Task: estimate the DFT (r2SCAN) result for MgZnAl$_2$ in I$\bar{4}$m2.
Answer: imaginary dielectric function ε$_2$ (interband only) at 3 eV 8.4 and imaginary dielectric function ε$_2$ (interband only) at 5 eV 1.4

Task: estimate the DFT (r2SCAN) result for CaNbF$_6$ in P$\bar{1}$.
Answer: electron density-of-states effective mass 5.0 m0, N$_C$ (300 K) 2.8e+20 per cm³, ΔE to next CB (same spin) 0.00 eV, energy separation to the opposite-spin conduction band minimum 0.45 eV, hole effective mass 25 m0 and density of states effective mass of holes 20 m0

Task: estimate the hybrid DFT (HSE06) result for SrRhOsO$_6$ in P312.
Answer: maximum absolute local magnetic moment on Os (atomic-sphere integration) 0.51 Bohr magnetons

Task: estimate the DFT (r2SCAN) result for Sc$_6$Au$_5$Ga in Cmmm.
Answer: calculated energy gap 0.00 eV

Q: What does DFT (r2SCAN) give for Cr6BC3 in Amm2?
A: The 44 component of the elastic stiffness tensor in Voigt notation is 182 GPa, the 55 component of the elastic stiffness tensor in Voigt notation is 171 GPa and the 66 component of the elastic stiffness tensor in Voigt notation is 146 GPa.

Q: What does DFT (r2SCAN) give for RaRuTeO$_6$ in P312?
A: The magnetic moment per atom is 0.00 μB per atom.

Task: estimate the DFT (r2SCAN) result for SrGaSnH in P3m1.
Answer: Ga–H nearest-neighbor distance 1.72 Å, Sr–H nearest-neighbor distance 2.59 Å and Ga–Sn nearest-neighbor distance 2.67 Å

Q: What does DFT (r2SCAN) give for ScCrCo$_2$Sb$_2$ in Pmn2$_1$?
A: The Cr–Co nearest-neighbor distance is 2.37 Å, the Co–Sb nearest-neighbor distance is 2.52 Å and the Sc–Co nearest-neighbor distance is 2.63 Å.